First-principles data

| crystal | system | method | center-to-ligand d_min(La–Cl) [Å] | longest La(center)–Cl(ligand) distance [Å] | La–C distance [Å] | smallest C–La–Cl bond angle [deg] | widest C–La–Cl angle [deg] | smallest chlorine–lanthanum–chlorine angle [deg] |
|---|---|---|---|---|---|---|---|---|
| gaseous LaCl3(CO)⁺ | doublet, cation of: carbonyltrichlorolanthanum | ωB97X-D3(BJ) | 2.506 | 2.691 | 2.854 | 77 | 135 | 58 |